Calculated properties

crystal & space group & case & functional & remark & tin-119 hyperfine tensor eigenvalue with the smallest absolute value [MHz] & ¹¹⁹Sn hyperfine A-tensor eigenvalue with the second-largest absolute value [MHz] & tin-119 hyperfine tensor eigenvalue with the largest absolute value [MHz] \\
\hline
rutile tin dioxide & P42/mnm, #136 & titanium atom occupying a tin lattice site (Ti_Sn), charge +1, spin 1/2, about C2v symmetry, nucleus: Sn with 6 O at 2.05 to 2.10 Å, 4.76 Å from the atom with the most spin & HSE & the isotropic part lacks core polarization & 10.3 & 10.3 & 11.5 \\